Calculated properties

compound & space group & case & theory & density of states N(E) averaged over approximately E_F ± 0.4 eV [states/eV per atom] \\
\hline
Sc₄PtAu₃ & Pmmm & neutral Sc-site vacancy (V_Sc) (next to 4 Au and 4 Pt), 32-atom cell & DFT-PBEsol & 0.705 \\
HfTiSi4 & Pmma & neutral Si-on-Ti antisite, 48-atom cell & DFT-PBEsol & 0.271 \\